Simulation summary

| Formula | Symmetry | Case | Method | Result |
|---|---|---|---|---|
| Cs2P3 | Fmmm | (111) surface, ending in Cs over P, Cs and P | r2SCAN+rVV10 | E_surf 0.22 J/m^2 |
| Na₂Li(NH₂)₃ | P4₂/m, tetragonal | self-localized hole | DFT-r2SCAN | trapping energy 0.92 eV; level position above the VBM 2.34 eV; strain energy of the distorted lattice 1.42 eV; barrier height for site-to-site hopping 0.36 eV |